First-principles data

Crystal & Space group & Theory & Result \\
\hline
Fe10OF19 & Amm2 & r²SCAN+U & shortest Fe–O distance 1.92 angstrom; shortest Fe–F distance 1.97 angstrom \\
tetragonal AtBrF2Ra2 & No. 99 & r²SCAN+rVV10 & shortest Ra–F distance 2.71 angstrom; shortest Br–F distance 3.47 angstrom; shortest Ra–At distance 3.70 angstrom \\
orthorhombic radium thorium selenide (Ra3ThSe7) & No. 44 & r²SCAN+rVV10 & first-neighbor distance r(Se–Se) 2.39 angstrom; shortest Th–Se distance 2.96 angstrom; shortest Ra–Se distance 3.34 angstrom \\
Aurivillius-phase Bi4Ca2O18Ti5 & - & r²SCAN & shortest Ti–O distance 1.76 angstrom; shortest Bi–O distance 2.19 angstrom; shortest Ca–O distance 2.34 angstrom \\
CuZn(SO4)2 & C2/m & r²SCAN & shortest S–O distance 1.46 angstrom; shortest Cu–O distance 1.90 angstrom; shortest Zn–O distance 1.99 angstrom \\
Ta14NbAl & Cmmm & r²SCAN & shortest Ta–Nb distance 2.81 angstrom; first-neighbor distance r(Ta–Ta) 2.84 angstrom; shortest Ta–Al distance 2.86 angstrom \\
monoclinic Ca8Fe2Mg5O48Si16 & No. 5 & r²SCAN+U & shortest Si–O distance 1.56 angstrom; shortest Fe–O distance 1.95 angstrom; shortest Mg–O distance 2.00 angstrom; shortest Ca–O distance 2.26 angstrom \\
InAlW2O8 & P-3m1 & r²SCAN+U & shortest W–O distance 1.74 angstrom; shortest Al–O distance 1.89 angstrom; shortest In–O distance 2.94 angstrom \\
tetragonal barium palladium germanide (BaPdGe3) & No. 107 & r²SCAN & shortest Pd–Ge distance 2.54 angstrom; shortest Ba–Ge distance 3.41 angstrom \\
orthorhombic F4GeRb2 & No. 63 & r²SCAN & shortest Ge–F distance 1.86 angstrom; shortest Rb–F distance 2.81 angstrom \\
orthorhombic Cs5I2Sb2 & No. 64 & r²SCAN+rVV10 & first-neighbor distance r(Sb–Sb) 2.79 angstrom; shortest Cs–I distance 3.81 angstrom; shortest Cs–Sb distance 3.89 angstrom \\
orthorhombic titanium niobium silicide (TiNb2Si6) & No. 21 & r²SCAN & first-neighbor distance r(Si–Si) 2.54 angstrom; shortest Ti–Si distance 2.58 angstrom; shortest Nb–Si distance 2.61 angstrom \\
C16H18O3 & P21 & r²SCAN+rVV10 & shortest H–O distance 0.98 angstrom; shortest C–H distance 1.08 angstrom; first-neighbor distance r(C–C) 1.34 angstrom; shortest C–O distance 1.35 angstrom \\
W3B2 & Immm & r²SCAN & first-neighbor distance r(B–B) 1.74 angstrom; shortest W–B distance 2.23 angstrom \\
triclinic C8H24F6N7NiP & No. 2 & r²SCAN+rVV10 & shortest N–H distance 1.01 angstrom; shortest C–H distance 1.09 angstrom; first-neighbor distance r(N–N) 1.17 angstrom; shortest C–N distance 1.47 angstrom; shortest P–F distance 1.62 angstrom; shortest Ni–N distance 2.07 angstrom \\
Ti3Ni3GeSi2 & P-62m & r²SCAN & shortest Ni–Si distance 2.31 angstrom; shortest Ni–Ge distance 2.42 angstrom; shortest Ti–Si distance 2.59 angstrom \\
cubic intermetallic La4RhAl12 & No. 229 & r²SCAN & shortest Rh–Al distance 2.54 angstrom; first-neighbor distance r(Al–Al) 2.94 angstrom; shortest La–Al distance 3.15 angstrom \\
monoclinic radium strontium sulfide (Ra5SrS6) & No. 12 & r²SCAN+rVV10 & shortest Sr–S distance 3.12 angstrom; shortest Ra–S distance 3.24 angstrom \\
tetragonal intermetallic LaMgAu2Zn & No. 119 & r²SCAN & shortest Au–Zn distance 2.71 angstrom; shortest Mg–Au distance 2.71 angstrom; shortest La–Au distance 3.26 angstrom \\
La5Zn2Sn & I4/mcm & r²SCAN & shortest La–Zn distance 3.16 angstrom; shortest La–Sn distance 3.33 angstrom \\
trigonal lead titanium tungsten oxide (PbTiWO6) & No. 163 & r²SCAN & shortest W–O distance 1.92 angstrom; shortest Ti–O distance 1.96 angstrom; shortest Pb–O distance 2.55 angstrom \\
tetragonal intermetallic HfNb2Mn3 & No. 123 & r²SCAN & shortest Nb–Mn distance 2.62 angstrom; shortest Hf–Mn distance 2.72 angstrom \\
tetragonal lanthanum iridium copper germanide (La2Ir3CuGe4) & No. 115 & r²SCAN & shortest Ir–Ge distance 2.46 angstrom; shortest Cu–Ge distance 2.52 angstrom; shortest La–Ge distance 3.28 angstrom \\
cubic Br6Cl2Na6Ni & No. 225 & r²SCAN+U+rVV10 & shortest Ni–Br distance 2.61 angstrom; shortest Na–Cl distance 2.87 angstrom \\
SrCoZnP & P4/nmm & r²SCAN+rVV10 & shortest Co–P distance 2.20 angstrom; first-neighbor distance r(Zn–Zn) 2.66 angstrom; shortest Sr–P distance 3.09 angstrom \\
hexagonal intermetallic Hf5Co3 & No. 193 & r²SCAN & shortest Hf–Co distance 2.65 angstrom \\
tetragonal rubidium aluminum bromide (Rb2AlBr5) & No. 107 & r²SCAN+rVV10 & shortest Al–Br distance 2.32 angstrom; shortest Rb–Br distance 3.60 angstrom \\
RbNa2CeF6 & R3 & r²SCAN+U & shortest Na–F distance 2.23 angstrom; shortest Ce–F distance 2.32 angstrom; shortest Rb–F distance 2.73 angstrom \\
orthorhombic intermetallic CaRu2Ga3 & No. 63 & r²SCAN & shortest Ru–Ga distance 2.47 angstrom; shortest Ca–Ga distance 3.00 angstrom \\
La2Ni4Ge3Sb & P4mm & r²SCAN & shortest Ni–Ge distance 2.36 angstrom; shortest Ni–Sb distance 2.50 angstrom; shortest La–Ni distance 3.21 angstrom \\
MgCl2·10H2O & C2/m & r²SCAN+rVV10 & shortest O–H distance 0.97 angstrom; shortest Mg–O distance 2.06 angstrom; shortest H–Cl distance 2.10 angstrom \\
In2Ga17 & R-3m & r²SCAN & first-neighbor distance r(Ga–Ga) 2.55 angstrom; shortest In–Ga distance 3.10 angstrom \\